tetragonal TlAlF4 (thallium tetrafluoroaluminate) in I4/mcm
functional: r²SCAN
mean Bader charge (Tl): 0.90 e
mean Bader charge (Al): 2.65 e
mean Bader charge (F): -0.89 e

Ba2MgIn2Bi4 in C2/m
functional: r²SCAN+rVV10
mean Bader charge (Ba): 1.26 e
mean Bader charge (Mg): 1.44 e
mean Bader charge (In): 0.13 e
mean Bader charge (Bi): -1.06 e

hexagonal IrGe in P63/mmc
functional: r²SCAN
mean Bader charge (Ir): -0.62 e
mean Bader charge (Ge): 0.62 e

monoclinic Ti3Pd4Al2 in C2/m
functional: r²SCAN
mean Bader charge (Ti): 1.26 e
mean Bader charge (Pd): -1.52 e
mean Bader charge (Al): 1.16 e